Simulation summary

Compound & Symmetry & Case & Method & Average volume per atom [Å3/atom] \\
\hline
Ni2Pd & P-6m2 & - & EAM (force field) & 12.5 \\
Sc2S3 & C2/m & -0.5% uniaxial strain along [010] & SevenNet-0+D3(BJ) (machine-learned potential) & 20.3 \\